Simulation summary

According to DFT (r2SCAN), wurtzite-type Zn0.67Mg0.33O containing Ge at 4.17% of cation sites and charge-balancing cation vacancies at 4.17% of cation sites (unstressed single-domain crystal, disorder represented by a single Zn28Mg16Ge2O48 quasirandom cell) (remark: not checked against measurements) has an elastic modulus C11 of 184 GPa, an elastic modulus C12 of 104 GPa, an elastic modulus C13 of 88 GPa, an elastic modulus C33 of 156 GPa and an elastic modulus C44 of 42 GPa.